Simulation summary

Formula	Space group	Method	Zr–N nearest-neighbor distance [angstrom]	Zr–S nearest-neighbor distance [angstrom]	Zr–Sb nearest-neighbor distance [angstrom]
Zr4SbN2S	P-6m2	r²SCAN	2.30	2.69	2.96